Compound & Symmetry & Case & Method & Remark & Result & measured \\
\hline
orthorhombic ordered Mg0.25Zn0.75S & Pmm2 & P at the S position (next to 2 Mg and 2 Zn), doped with 25% phosphorus and biaxially strained by +3% in the (001) plane & DFT (LDA) & doubtful & net spin magnetic moment per cell 0.001 Bohr magnetons; largest on-site spin moment 0.000 Bohr magnetons & - \\
HfSSe & P3m1 & Zr substituting for Hf (site 4 of 5), 1 in 15 & PBE+D3(BJ) & - & length of lattice vector a 3.656 Å; c lattice constant 29.61 Å; doped-site bond distance d_avg, averaged over the 6 nearest neighbours 2.672 Å; volume change per atom 0.053 % & - \\
C5Si7 & P3m1 & - & DFT-PBEsol & - & length of lattice vector a 3.124 Å; c lattice constant 16.57 Å & - \\
rhombohedral In2 S3(11-20) surface & R-3 & 12.9 Å slab & PBE+D3 & - & theoretical band-gap energy 1.16 eV & bulk In2 S3 (I41/amd): band gap = 2.1 eV \\